Q: What does HSE06 give for BaGaAlS₄ (barium gallium aluminum sulfide) (P4/nbm, tetragonal)?
A: The theoretical largest E_g near the Fermi energy is 3.821 eV and the theoretical E_LUMO − E_HOMO is 3.821 eV.

Q: What does r2SCAN0 give for the Va_H (q = 0) defect (site 1 of 2) in GeSH₂ (Cm, monoclinic) (36-atom simulation cell) (remark: doubtful)?
A: The theoretical largest E_g near the Fermi energy is 2.048 eV.